Computed values

Formula, Space group, Case, Method, Result
Ti2MoRu, P2/m, -, DFT (PBE), density of states within about 0.2 eV of the Fermi level 1.097 states/eV per atom; mean Fermi velocity 3.549 10⁵ m/s
titanium nitride, -, under biaxial strain of -1% in the (001) plane, DFT (PBE), "density of states within about 0.2 eV of the Fermi level 0.416 states/eV per atom; mean Fermi velocity 7.124 10⁵ m/s; energy relative to the unstrained cell 4.793 meV/atom; mean in-plane stress, positive in tension -7.196 GPa"
Ti2PdCoSi4, Pm, -, WC, density of states within about 0.2 eV of the Fermi level 0.370 states/eV per atom
AuCuSb2, P-3m1, -, DFT (PBE), density of states within about 0.2 eV of the Fermi level 0.438 states/eV per atom; mean Fermi velocity 7.973 10⁵ m/s
Heusler LiAg2Sn, Fm-3m, -, DFT-LDA, density of states within about 0.2 eV of the Fermi level 0.220 states/eV per atom; mean Fermi velocity 12.50 10⁵ m/s
NbWS2Se2, -, "nanosheet, biaxial strain ε_∥ = +0.75%", DFT (PBEsol), "density of states within about 0.2 eV of the Fermi level 0.576 states/eV per atom; energy relative to the unstrained cell 1.296 meV/atom; mean in-plane stress, positive in tension 1.068 N/m"
TiNbGe2, Pmm2, -, DFT (PBE), density of states within about 0.2 eV of the Fermi level 0.525 states/eV per atom; mean Fermi velocity 5.129 10⁵ m/s
WMoN2, Pmm2, -, r²SCAN+rVV10, density of states within about 0.2 eV of the Fermi level 0.505 states/eV per atom; mean Fermi velocity 5.680 10⁵ m/s
Ta2VC3, P-6, -, vdW-DF-cx, density of states within about 0.2 eV of the Fermi level 0.487 states/eV per atom; shear modulus (Hill average) 82.06 GPa; Young's modulus (Hill average) 223.0 GPa; elastic constant C11 304.9 GPa; elastic constant C12 231.2 GPa; elastic constant C13 192.3 GPa
Ca2O, R-3m, -, PBE+D3(BJ), density of states within about 0.2 eV of the Fermi level 0.392 states/eV per atom; mean Fermi velocity 2.281 10⁵ m/s
FeCo2NiB2, Fmm2, under biaxial strain of -3% in the (100) plane, DFT (PBEsol), "density of states within about 0.2 eV of the Fermi level 0.939 states/eV per atom; spin polarisation near the Fermi level -48.67 %; largest spin moment on one atom 1.722 μB; energy relative to the unstrained cell 22.18 meV/atom; mean in-plane stress, positive in tension -14.24 GPa"
CoNi2Si6, Immm, under biaxial strain of -1.5% in the (001) plane, optB86b-vdW, density of states within about 0.2 eV of the Fermi level 0.142 states/eV per atom
AuBSe2, P3m1, -, DFT (PBE), density of states within about 0.2 eV of the Fermi level 0.271 states/eV per atom
CSi7, Amm2, uniaxial strain ε = -1% along [010], GFN1-xTB (tight binding), "density of states within about 0.2 eV of the Fermi level 0.126 states/eV per atom; energy relative to the unstrained cell 0.857 meV/atom; uniaxial stress, positive in tension -1.459 GPa"
titanium digermanide, I4/mmm, -, optB88-vdW, density of states within about 0.2 eV of the Fermi level 0.942 states/eV per atom; mean Fermi velocity 4.132 10⁵ m/s; energy relative to the Fddd structure 165.7 meV/atom
YRu3SnSi, P-6m2, -, RPBE, density of states within about 0.2 eV of the Fermi level 0.919 states/eV per atom; spin polarisation near the Fermi level -15.71 %; largest spin moment on one atom 0.239 μB